Simulation summary

Cs2Al2As2O7 in Imm2, no. 44 by r2SCAN+rVV10 → magnetic moment 0.00 μB per atom
Na2B2Te3O13 in P1 by DFT-r2SCAN → magnetic moment 0.00 μB per atom
alpha-uranium trioxide in P-3m1, no. 164 by DFT-HSE06 → formation energy per atom -3.09 eV atom⁻¹ [lab value: UO3 (γ): formation enthalpy -1223.8 kJ/mol (298.15 K)]
LiCuNbBr7 in P1 by DFT-HSE06 → calculated smallest direct band-gap energy E_g,dir 1.34 eV
titanium aluminum nitride Ti3AlN in Cmcm, no. 63 by DFT-r2SCAN → density ρ 4.44 g/cm³, formation energy ΔE_cp relative to the most competing phases -30 meV atom⁻¹, cohesive energy 5.57 eV atom⁻¹, total DOS at the Fermi energy 0.55 per eV per atom
ZnHf(BO3)2 in R-3, no. 148 by DFT-PBE → density ρ 5.90 g/cm³, formation energy ΔE_cp relative to the most competing phases 40 meV atom⁻¹, cohesive energy 6.38 eV atom⁻¹
CsSnI3 (cesium tin iodide) in P63, no. 173 by DFT-HSE06 → calculated band gap 3.43 eV
Ni2CuSb in Fm-3m by DFT-r2SCAN → magnetic moment 0.00 μB per atom
silver protactinium selenide AgPaSe3 in Cmcm, no. 63, temperature: 300 by scattering in proportion to the density of states in r2SCAN with spin-orbit coupling → undoped Seebeck coefficient at 300 K (scattering rate proportional to the DOS) 83 μV/K
CaGd4O4(BO3)2 in P-1, no. 2 by DFT-r2SCAN → maximum local moment m_max 6.86 μB, saturation magnetization 0.00 T, FM stabilisation energy against the most favourable competing order -3 meV per magnetic atom
DyMg3 intermetallic in Pm-3m, no. 221 by DFT-PBE (remark: 4f moments left out) → magnetic moment 0.00 μB per atom
MoTeI in F-43m, no. 216 by rev-vdW-DF2 → magnetic moment 0.00 μB per atom
strontium calcium selenide SrCa4Se5 in I4/mmm, no. 139 by vdW-DF-cx → magnetic moment 0.00 μB per atom
ZrRhPb in F-43m by DFT-r2SCAN → magnetic moment 0.00 μB per atom
Cr2CF2 in P63mc, no. 186, transition: Néel by r2SCAN+rVV10 fit to orders → paramagnetic Curie temperature θ_p by total-energy mapping of magnetic orders -976 K, magnon band width W_mag (fit to spin configurations) 428 meV, spin-wave velocity v_sw from exchange constants fitted to different magnetic orders 91.5 km s⁻¹
KLiF2 in I-42d by DFT-r2SCAN → density ρ 2.53 g/cm³, cohesive energy 4.04 eV atom⁻¹
Nb6RhAu intermetallic in Pm-3, no. 200 by DFT-r2SCAN → formation energy per atom -0.22 eV atom⁻¹
europium rhenium ruthenium boride EuRe2Ru2B4 in P-4, no. 81 by DFT-PBE → volume 12.9 Å³/atom
lithium gold phosphide Li2AuP in Pnma, no. 62 by DFT-HSE06 → volume 17.7 Å³/atom
Sr2AsF in Pnma by PET-MAD, harmonic (on a structure that the potential relaxed and DFT didn't) → MLIP-predicted lowest ω_opt(Γ) (< 0 if imaginary) 33 1/cm, maximum phonon frequency at Γ from a machine-learned interatomic potential (no NAC) 307 1/cm, phonon ω_min over cell-doubling q (ML potential, < 0 if imaginary) 16 1/cm, MLIP minimum phonon frequency ω_min (negative if imaginary, otherwise 0) 0 1/cm, highest phonon frequency from a machine-learned interatomic potential 334 1/cm, mean phonon frequency ⟨ω⟩ (MLIP) 153 1/cm
magnesium zirconium hydride MgZr2H6 in R-3m, no. 166 by DFT-PBE → volume 9.1 Å³/atom
GeSi2O6 in Cm by DFT-r2SCAN → calculated smallest direct band-gap energy E_g,dir 5.74 eV
Tl2Hg3Se4 in C2/c by DFT-r2SCAN → density ρ 8.36 g/cm³, formation energy ΔE_cp relative to the most competing phases -22 meV atom⁻¹, cohesive energy 2.09 eV atom⁻¹
VO(PO4) in C2/m by r2SCAN+rVV10 → formation energy per atom -2.45 eV atom⁻¹ [lab value: VO(PO4) (phase not stated): formation enthalpy -1658.5 kJ/mol (298 K)]